ordered InTe0.625Se0.125S0.25, atomically thin sheet by DFT-PBEsol -> mixing energy relative to isostructural In4Se3S and In4Te3S sheets 0.094 meV/atom